CaCo3CuB (P6/mmm, #191); PBEsol; density of states within about 0.4 eV of the Fermi level: 1.113 states/eV per atom; spin polarisation near the Fermi level: -60.56 %; largest spin moment on one atom: 0.872 μB
MgZr2ScRu2 (I4mm); vdW-DF; density of states within about 0.4 eV of the Fermi level: 0.672 states/eV per atom
Mn6Al5Ge (Cmmm, #65); PBEsol; density of states within about 0.4 eV of the Fermi level: 0.925 states/eV per atom; spin polarisation near the Fermi level: -72.50 %; largest spin moment on one atom: 1.932 μB
Ba2AgIn2O6 (C2/m); MVS; density of states within about 0.4 eV of the Fermi level: 0.213 states/eV per atom
ordered Sn1.5Si1.5P4 (Pm, #6); TASK; density of states within about 0.4 eV of the Fermi level: 0.091 states/eV per atom
Zr4MoGa3 (I4/mcm, #140), external pressure of 4 GPa; HSE12s; density of states within about 0.4 eV of the Fermi level: 0.748 states/eV per atom
Au6InO8 (Fm-3m, #225); WC; density of states within about 0.4 eV of the Fermi level: 0.434 states/eV per atom
SrCd2YTe4 (P2/m, #10); r²SCAN+D3(BJ)-ATM+SOC (remark: doubtful: the average over energy may be far from the value at the Fermi level itself, and can even change the other way); density of states within about 0.4 eV of the Fermi level: 0.363 states/eV per atom